Calculated properties

crystal; symmetry; theory; result
PtYSbO6(10-12); P-31c; DFT-r2SCAN; molecular adsorption energy of H2O with the functional used -1.61 eV
CsCl-type ZnAu(2 2 1); -; DFT-r2SCAN; E_surf 0.94 J m-2